DFT results

compound  space group  system  method  remark  result
Ba1 Bi1 Cd1 P1 Sr1  Cmc21  (110) surface, t_film = 13.3 Å  DFT (r2SCAN)  -  specific surface energy 0.71 J/m2
MoPt2Ag  P4/mmm  (110) surface, 5.9 Å film  hybrid DFT (HSE06)  -  calculated electronic band gap 0.00 eV
rubidium iron telluride (RbFe2Te3)  C2221  manganese dopant on an iron site (Mn_Fe), site fraction 1/8  DFT (r2SCAN)  doubtful: the cells may differ in a second way, such as a distortion that only some of them made, so their differences needn't come from the stated change  density of states within about 0.4 eV of the Fermi energy 0.386 states/eV per atom
strontium calcium iridium oxide (Sr3CaIrO6)  R-3c  fluorine dopant on an oxygen site (F_O), site fraction 1/24  hybrid DFT (HSE06)  doubtful: the cells may differ in a second way, such as a distortion that only some of them made, so their differences needn't come from the stated change  calculated widest DOS gap near the Fermi level E_F 2.485 eV; calculated HOMO-LUMO gap 1.025 eV
β-B3Si  -  iron dopant on a silicon site (Fe_Si) (site 1 of 2), site fraction 1/8  r2SCAN+rVV10  -  net spin magnetic moment per cell 2 μB; maximum spin magnetic moment on a single atom 2.495 μB
intermetallic MoIr5  C2/m  (100) surface, t_film = 12.2 Å  DFT (r2SCAN)  -  mean nearest-neighbour distance 2.638 Å; height difference between the highest and lowest nuclei in the film 10.71 Å; shortest interatomic contact 2.561 Å
fluorite-type nickel disilicide  -  hafnium dopant on a nickel site (Hf_Ni), site fraction 1/8  PET-OMat-S (machine-learned potential)  -  ΔE_sub 2.25 eV
nickel gold indium antimonide (Ni2AuInSb)  P3m1  (11-20) surface, t_film = 6.3 Å  DFT (r2SCAN)  -  specific surface energy 1.02 J/m2
intermetallic NbAu  Cmme  molybdenum dopant on a niobium site (Mo_Nb), site fraction 1/16  DFT-PBEsol  -  density of states within about 0.4 eV of the Fermi energy 0.614 states/eV per atom
Sn2Ge6SeTe7  P1  As substituting for Te (site 3 of 7), 1 in 14  hybrid DFT (HSE06)  -  calculated widest DOS gap near the Fermi level E_F 0.424 eV; calculated HOMO-LUMO gap 0.000 eV
GdCuO3  R-3c  -  DFT-PBEsol  -  density of states within about 0.4 eV of the Fermi energy 0.275 states/eV per atom; spin polarization near the Fermi level -1.86 %; maximum spin magnetic moment on a single atom 6.862 μB
BaAlGeF  P4/nmm  (101) surface, 15.5 Å film  DFT (LDA)  doubtful: it includes the strain energy of another functional's geometry  specific surface energy 0.86 J/m2
Pt1 Se2 Te2 Zr1  P-3m1  neutral vacancy on the selenium sublattice (V_Se), 24-site supercell  HISS  -  density of states within about 0.4 eV of the Fermi energy 0.196 states/eV per atom
rubidium cadmium zinc oxide (Rb2CdZn2O4)  C2/m  (110) surface, t_film = 13.1 Å  DFT (r2SCAN)  doubtful: the reference from which the result counts may be unsound  specific surface energy 0.54 J/m2
B11 TiAg  P4/nmm  Co substituting for Ag, 1 in 16  DFT (r2SCAN)  -  ΔE_sub 0.87 eV
intermetallic HfZrTi6Mn4  I4/mmm  -  DFT (r2SCAN)  -  volume 15.4 Å^3/atom
Sn2HfF8  C2/m  sheet, 1 layer  HISS  -  calculated electronic band gap 6.36 eV
Zr2N  P-3m1  (10-10) surface, 14.1 Å film  DFT (r2SCAN)  -  specific surface energy 2.40 J/m2
intermetallic V3Cr5  P4/mmm  neutral vacancy on the chromium sublattice (v_Cr) (next to 9 Cr and 5 V), 32-atom supercell, Cr-rich conditions  DFT-PBEsol  -  defect formation enthalpy ΔH_f 3.47 eV
Co15 Mo3 Nb2 Pt3 Ta1  P1  -  DFT (r2SCAN)  doubtful  mixing enthalpy with respect to P1 TaMoCo5Pt and P1 NbMoCo5Pt -0.209 meV/atom
titanium tantalum aluminum carbide (Ti3Ta2Al2C3)  R-3m  neutral aluminum on the titanium site (Al_Ti) (6-fold site), 40-atom simulation cell, with respect to the elemental phases  hybrid DFT (HSE06)  doubtful: it includes the strain energy of another functional's geometry  defect formation enthalpy ΔH_f 3.00 eV
intermetallic Au2Cu  Pnma  (010) surface, t_film = 6.0 Å  WC  -  E_vac − E_F 4.86 eV
lithium tantalum bismuth oxide (Li6TaBiO8)  Fmm2  -  PBEsol0  doubtful: it includes the strain energy of another functional's geometry  mixing enthalpy with respect to I-43m Li3BiO4 and I-43m Li3TaO4 0.193 meV/atom
intermetallic MgY2Cd4  C2/m  -  DFT-PBEsol  -  volume 23.4 Å^3/atom
Cd6 Mg2 S1 Se6 Te1  P1  -  hybrid DFT (HSE06)  -  mixing enthalpy with respect to Cm MgCd3SSe3 and Cm MgCd3TeSe3 0.960 meV/atom
HfZrSnSe6  -  sheet  hybrid DFT (HSE06)  -  calculated HOMO-LUMO gap 0.832 eV
gadolinium palladium antimonide (GdPdSb)  P63mc  -  DFT (r2SCAN)  -  volume 22.9 Å^3/atom
intermetallic Sr4Mg3Ag  P4/mmm  (110) surface, t_film = 5.7 Å  hybrid DFT (HSE06)  doubtful: it includes the strain energy of another functional's geometry  specific surface energy 0.45 J/m2
Ba4 N1 O5 Sr2  C2/c  distant pair  DFT (r2SCAN)  doubtful: it includes the strain energy of another functional's geometry  binding energy E_b of the defect pair (negative for attraction) -0.059 eV
intermetallic La4AgGa  P4/mcc  -  DFT (r2SCAN)  -  a 8.060 Å; c lattice constant 5.527 Å
Ba2CaAl2P4  C2/m  -  PBEsol+D3  doubtful  harmonic average of the effective mass of holes over crystal directions 0.714 m0
Ge1 S2 Se6 Sn3  P3m1  neutral vacancy on the selenium sublattice (V_Se) (site 6 of 6), 36-atom simulation cell, with respect to the elemental phases  PET-OMAD-S+D3(BJ) (machine-learned potential)  doubtful: it relaxed to a cell whose proportions differ from the given one's by over 8%  defect formation enthalpy ΔH_f 0.82 eV